Calculated properties

SrAu₂In [P6₃/mmc], neutral H at an interstitial site, 32-atom cell / DFT (r2SCAN) / greatest distance moved by any host atom 0.074 angstrom
ordered Cs₀.₂Rb₀.₈I [R3̄m] / hybrid DFT (HSE06) / formation enthalpy -1.7 eV/atom